Simulation summary

| Crystal | Space group | Case | Functional | Remark | EA [eV] |
|---|---|---|---|---|---|
| monoclinic KAuS₃ | C2/c, monoclinic | (001) surface, 6.9-Å-thick slab | r²SCAN | - | 2.84 |
| AgOF | - | (010) surface slab, film thickness ~10 Å, plane indexed on the ordered lattice, Au replacing the outermost Ag atoms | HSE06 | - | 6.06 |
| rhombohedral ordered Sn₀.₂₅Ge₀.₇₅Se₀.₇₅Te₀.₂₅ | R3m, rhombohedral | (112̄0) surface, 6.1-Å-thick slab | LDA | - | 4.48 |
| rhombohedral RbTlI₂ | R3̄m, rhombohedral | (101̄0) surface, 4.3-Å-thick slab | PBEsol | - | 3.58 |
| YAgSe2 | P212121 | (001) surface, 13.6 Å film | EV93 | - | 3.94 |
| monoclinic ordered WSSe₀.₅Te₀.₅ | Cm, monoclinic | free-standing 2D crystal, number of layers: 1 | LDA | doubtful | 4.19 |
| LiBaAlF6 | P312 | (11-20) surface, 10.3 Å film | SCAN+rVV10 | - | 1.46 |
| CdSn7O8 | Pmm2 | sheet, 2 layers | HSE06 | doubtful | 4.27 |